Computed values

ordered SnPbSe0.25S0.25Te1.5 (#2) was studied in PET-MAD-S 1.6 (machine-learned potential), where its incompressibility equals 41 GPa. Al5Ag3 (#47) was studied in PET-MAD-S 1.6 (machine-learned potential), where its incompressibility equals 92 GPa. Within r2SCAN meta-GGA, AlV7N2 (#225) is found to have an incompressibility of 232 GPa. Within PET-OMAD-S (machine-learned potential), Ga2HgZnBa (#44) is found to have an incompressibility of 49 GPa. Within PET-OMAD-S (machine-learned potential), Pt3Sc2Mg2 (#166) is found to have an incompressibility of 102 GPa. Within SevenNet-l3i5 (machine-learned potential), Cd4Rh2Mn (#123) is found to have an incompressibility of 88 GPa. Sc2Sr4C (#141) was studied in SevenNet-l3i5 (machine-learned potential), where its incompressibility equals 27 GPa. Within HSE06 hybrid DFT, CuYC (#131) is found to have an incompressibility of 120 GPa. FeCoMn4 (P21/m) was studied in PET-OMat-S (machine-learned potential) (remark: doubtful: it relaxed to a cell whose proportions differ from the given one's by over 8%), where its incompressibility equals 124 GPa. Within DFT (PBEsol), Zn2Cd3SSe4 (Imm2) is found to have an incompressibility of 59 GPa. Within PET-OMat-S (machine-learned potential), InCoFe (#156) is found to have an incompressibility of 122 GPa. Within SevenNet-l3i5 (machine-learned potential), Ti3SiB (#63) (on the lattice of Ti3SiC) is found to have an incompressibility of 156 GPa. Within PET-OMat-S (machine-learned potential), Al3CuPtIr (#65) is found to have an incompressibility of 167 GPa. Mo8Cu (#139) was studied in DFT (PBEsol), where its incompressibility equals 259 GPa. NiPd3 (Cmmm) (on the lattice of PtPd3) was studied in r2SCAN meta-GGA, where its incompressibility equals 130 GPa. Within DFT (PBEsol), PtNi2CuAl4 (P4mm) is found to have an incompressibility of 167 GPa. Within HSE06 hybrid DFT, FeScSrBaO6 (#216) (remark: not the ground state) is found to have an incompressibility of 160 GPa. Os4O5 (#63) was studied in DFT (PBEsol), where its incompressibility equals 205 GPa. Within SevenNet-0 (machine-learned potential), Ca3SeTe2 (#164) is found to have an incompressibility of 42 GPa. CdBaNaSb (#216) was studied in PET-OMat-S+D3(BJ) (machine-learned potential), where its incompressibility equals 26 GPa. PdNiMn2 (#129) was studied in DFT (PBEsol) (remark: not the ground state), where its incompressibility equals 178 GPa. Within PET-OMat-S (machine-learned potential), Ga2Fe2Ca2C (#12) is found to have an incompressibility of 60 GPa. Within rev-vdW-DF2, HfNAt (#59) is found to have an incompressibility of 41 GPa. LaVMnP2 (I-4m2) was studied in r2SCAN meta-GGA (remark: doubtful), where its incompressibility equals 88 GPa. Within SevenNet-l3i5 (machine-learned potential), NiVSi (#62) is found to have an incompressibility of 197 GPa. Within DFT-LDA, Ga2Ni4FeMn (#123) is found to have an incompressibility of 209 GPa. CrHfCN (#156) was studied in MACE-MPA-0 (machine-learned potential) (remark: not the ground state), where its incompressibility equals 211 GPa. ZnAuZr6 (#200) was studied in PET-OMat-S (machine-learned potential), where its incompressibility equals 103 GPa. GdSiO (#12) was studied in SevenNet-0 (machine-learned potential), where its incompressibility equals 75 GPa. Within DFT-LDA, ordered Ba0.75Ca0.25Se (#123) is found to have an incompressibility of 46 GPa. Within r2SCAN meta-GGA, Hg2MgTe3 (#9) is found to have an incompressibility of 39 GPa. Within PET-MAD-S 1.6 (machine-learned potential), Ga4In3P3Sb4 (#160) is found to have an incompressibility of 53 GPa.